DFT results

With LC-ωPBE-D3(BJ)/SMD//B3LYP-D4, we obtain for the hydrolysis of the Si–C bond in Si(OH)₃-CH(SiH₃)₂ (a cluster model of SiC or SiCO) by water in aqueous solution (+3 explicit H2O, pure H2O, associative) (remark: this method missed its lab check; the change with temperature is unreliable) a log10 of the per-bond transition state theory rate in s⁻¹ at 80 °C in pure H2O of -12.5 and a log10 of the per-bond transition state theory rate in s⁻¹ at 160 °C in pure H2O of -9.4.
Calculations on an ordered monolayer of the alkene C14H28 (Si-H* + R-CH=CH2 → Si-CH2CH2R*, R = dodecyl) on (111)-oriented silicon passivated with one hydrogen atom on each topmost atom (molecular coverage 5.21 nm⁻², 2 per periodic cell) with optB88-vdW on rev-vdW-DF2 geometries (remark: not checked against measurements) yield an energy change per molecule on reaction of the gas with the uncoated surface (negative if energy is released) of -2.11 eV.